DFT results

compound; theory; energy change from the start [eV]
Si: the Si(001) surface with 2 O and 4 H added, and 2 Si removed, structure f85f68; PBEsol; -5.22